Computed values

initially clean TiN(100) with 16.8 F atoms added per nm², recoil ejection of TiF from the surface, COM kick to TiF along the outward normal, 5 Ti-N bonds to slab, group's Ti at depth 1.80 Å from topmost atom, A_cell = 0.71 nm², T = 0 K / r2SCAN molecular dynamics (remark: not checked against measurements) / outward kinetic energy left to the TiF once it has escaped (estimated after a recoil of 11.49 eV) 0.91 eV / outward kinetic energy left to the TiF once it has escaped (estimated after a recoil of 12.28 eV) 2.24 eV